DFT results

Within MACE-MPA-0 (machine-learned potential), CuAgLa2 in Fm-3m is found to have a lowest optical phonon at the zone centre (negative if imaginary) of 50.01 cm⁻¹.